- wurtzite aluminum nitride [P6_3mc], Tc on the Al site, charge +2, spin 1, about C3v symmetry, nucleus: N with 1 Tc at 1.89 Å and 3 Al at 1.95 to 1.97 Å, 1.89 Å from the atom with the most spin, mean of 3 alike: DD-PBE0 on HSE06 geometries isotropic hyperfine parameter A_iso of ¹⁴N -1.12 MHz, ¹⁴N dipolar HFCC A_dip (A∥ = A_iso + 2A_dip) -1.73 MHz, ¹⁴N quadrupole coupling constant e²qQ/h 1.29 MHz, Voronoi spin population of the atom 0.085 electrons